DFT results

hexagonal AlCu [P6/mmm, hexagonal] by EAM (force field) -> min. optical phonon freq. at Γ (imag. as negative) 97.75 1/cm
monoclinic Ba2Cu3AgO4 [C2/m, monoclinic], P = 3 GPa by r²SCAN -> min. optical phonon freq. at Γ (imag. as negative) 21.97 1/cm
monoclinic ordered AlSeCl0.5Br0.5 [Cm, monoclinic] by PET-OMAD-S+D3(BJ) (machine-learned potential) (remark: doubtful: it relaxed to a cell whose proportions differ from the given one's by over 8%) -> min. optical phonon freq. at Γ (imag. as negative) 40.72 1/cm
ScTiCu [P4/nmm] by PET-OMAD-S (machine-learned potential) -> min. optical phonon freq. at Γ (imag. as negative) 103.3 1/cm
Li2TeO3 [P321] by r2SCAN+D3(BJ) -> min. optical phonon freq. at Γ (imag. as negative) -244.5 1/cm, mean high-frequency relative permittivity 3.456, direction-averaged n(0) 1.859, refractive index difference ne − no -0.133
rhombohedral Rb2K2HgP2 [R-3m, rhombohedral] by r²SCAN -> min. optical phonon freq. at Γ (imag. as negative) 40.99 1/cm, lattice thermal conductivity at 300 K, averaged over x, y and z 1.078 W/(m·K), basal-plane (⊥ c) lattice thermal conductivity at T = 300 K 1.041 W/(m·K), κL,c(300 K) 1.152 W/(m·K), directionally averaged lattice thermal conductivity at 300 K without isotope scattering 1.080 W/(m·K)
hexagonal ordered LaAg3Al0.5Ga1.5 [P-6m2, hexagonal] by PBEsol -> min. optical phonon freq. at Γ (imag. as negative) 47.10 1/cm
rhombohedral CaHgCl2 [R-3m, rhombohedral] by PBEsol -> min. optical phonon freq. at Γ (imag. as negative) 13.75 1/cm, mean high-frequency relative permittivity 3.322, direction-averaged n(0) 1.823, refractive index difference ne − no -0.150
TaCr2 [Fd-3m], +2% uniaxial strain along [111] by r²SCAN -> min. optical phonon freq. at Γ (imag. as negative) 147.9 1/cm
NiAs-type ScTe [P63/mmc], +1.5% uniaxial strain along [11-20] by r²SCAN -> min. optical phonon freq. at Γ (imag. as negative) 118.5 1/cm
tetragonal VNb2Rh3 [P4/mmm, tetragonal] by PBEsol -> min. optical phonon freq. at Γ (imag. as negative) 84.11 1/cm
tetragonal ZrHfAg [P4/nmm, tetragonal] by PET-OMAD-S (machine-learned potential) -> min. optical phonon freq. at Γ (imag. as negative) 58.29 1/cm
orthorhombic BaCaBeSb2 [Cmc2_1, orthorhombic] by r²SCAN -> min. optical phonon freq. at Γ (imag. as negative) 54.24 1/cm
TiGe2 [I4/mmm] by LDA -> min. optical phonon freq. at Γ (imag. as negative) 138.8 1/cm
tetragonal LaPdZnGe2 [I-4m2, tetragonal] by BEEF-vdW -> min. optical phonon freq. at Γ (imag. as negative) 40.02 1/cm
trigonal NaRhS2 [P-3m1, trigonal] by r²SCAN -> min. optical phonon freq. at Γ (imag. as negative) 131.3 1/cm, mean high-frequency relative permittivity 9.580, direction-averaged n(0) 3.095
MgPt2Si2 [C2/m] by PBEsol -> min. optical phonon freq. at Γ (imag. as negative) 99.52 1/cm, electron-phonon coupling parameter 0.398, mean free path of electrons at 300 K 8.658 nm
Fe2NiPb [F-43m] by PBEsol -> min. optical phonon freq. at Γ (imag. as negative) 157.9 1/cm
cubic Ba4Zr3PbO12 [Im-3m, cubic], -1.6% [111] uniaxial strain by PBEsol -> min. optical phonon freq. at Γ (imag. as negative) -50.02 1/cm
tetragonal NiAl4Si [P4/mmm, tetragonal] by PET-OMat-S (machine-learned potential) -> min. optical phonon freq. at Γ (imag. as negative) 161.6 1/cm
TiWSi [Pnma] by PBEsol -> min. optical phonon freq. at Γ (imag. as negative) 109.7 1/cm
trigonal Sn3Ge8Pb [P3m1, trigonal], under biaxial strain of -2.25% in the (11-20) plane by PBEsol -> min. optical phonon freq. at Γ (imag. as negative) 21.20 1/cm
tetragonal LaFeCoP2 [I-4m2, tetragonal] by PBEsol -> min. optical phonon freq. at Γ (imag. as negative) 124.4 1/cm
tetragonal CaSn2Sb [P4/mmm, tetragonal], under biaxial strain of -1.5% in the (001) plane by HSE06 -> min. optical phonon freq. at Γ (imag. as negative) 43.75 1/cm